Calculations on the band of the O-C stretch of CH3 bonded to O (the lower in wavenumber of 2 such; one mode per cell) at the reacting site after the step O-Hf(OMe)3* → O-HfH(OMe)2* + H2C=O (earlier: Hf(OMe)4 monomer binds at O-H and loses OMe as MeOH) on hydroxylated α-cristobalite SiO2(101) (single silanols, 4.9 OH/nm²) (supercell cross-section 1.6 nm²) with rev-vdW-DF2 (remark: such values missed their lab check in r2SCAN+rVV10; the product may have lower forms) yield a ν̃_harm of 1022 cm⁻¹.
Calculations on a nearest-neighbor Y_Hf–Nb_Hf pair in m-hafnia (charge 0, atom: O with 1 Nb at 1.89 Å, 1 Hf at 2.17 Å and 1 Y at 2.24 Å, 1.9 Å from the defect) with HSE06 ΔSCF on r2SCAN geometries (remark: such values missed their lab check) yield an O 1s binding energy shift with respect to the corresponding site in the pristine bulk of 0.19 eV and an O 1s binding energy minus its site-averaged value in the defect-free lattice of -0.07 eV.
With RPBE//rev-vdW-DF2, we obtain for Ru(PF3) adsorbed on Ru(0001) precovered with 5.9 CO per nm² (1.02 nm² cell) (remark: the same calculation in rev-vdW-DF2 missed its lab check on clean surfaces; a bond is so stretched that an adsorbate may be little more than its pieces; a ligand is bound by another atom than usual) a ΔE_form (ref. Ru(s), HF(g), PH3(g), H2(g)) of 0.25 eV and an adsorption energy penalty vs. the clean surface (positive = weaker binding) of 1.11 eV.